Computed values

1. Σ43 (335)[1-10] symmetric tilt grain boundary in CsCl-type RuAl: DFT-r2SCAN (remark: not checked against measurements) grain boundary energy 1.422 J/m², excess volume per area 0.26 Å
2. the bcc W(110) / B20 CoSi(001) junction, listed from the bottom up, matched at 8:3 surface cells, strained by up to 1.9%, each crystal's close-packed rows turned from the last one's by 10°: PBEsol + Landauer transport (remark: the same calculation in r2SCAN missed its lab check on sharp joins of pure metals; an idealized interface; sensitive to the cell, as the crystal has few channels; its magnetic state is unsure) specific resistance 21.3 fΩ m², mean electron reflection probability (incident from the lower W) 96.0 %, mean electron reflection probability (incident from the upper CoSi) 52.6 %, Landauer conductance per area 0.03490 ×10¹⁵ S/m²